DFT results

| formula | functional | remark | result | experiment |
|---|---|---|---|---|
| TaC(100)/PtAs2(100) contact | r²SCAN+rVV10 with HSE06 band edges | this method failed a lab check: a barrier's change between two metals on one substrate | p-type Schottky barrier 0.19 eV | - |
| GaN with an amorphous Al0.8Si0.2O1.37N0.15 overlayer | r²SCAN with hybrid band edges | a learned potential made the glass; this method missed its lab check | ΔE_v (hole barrier) 0.703 eV | - |
| 4H-SiC(0001) with an amorphous SiO2 overlayer | r²SCAN with hybrid band edges | a learned potential made the glass; this method failed its lab check | ΔE_v (hole barrier) 3.92 eV; internal photoemission barrier 6.19 eV | the interface of SiO2 with SiC (4H): valence band offset 2.9 eV (SiC's edge is the higher, (0001) face, internal photoemission) |